* Si (elemental silicon), pair made of the hydrogen interstitial and aluminum on a lattice site, charge 0, Cs symmetry, atom: the defect's H, with 1 Si and 1 Al as neighbours: r2SCAN meta-GGA angle at the hydrogen atom between its bonds to Si and Al 146 deg